Within PBEsol, Na<sub>2</sub>Mg<sub>2</sub>SbP in P4/nmm, #129 (2 + 2 superlattice) is found to have a bulk modulus of 34 GPa.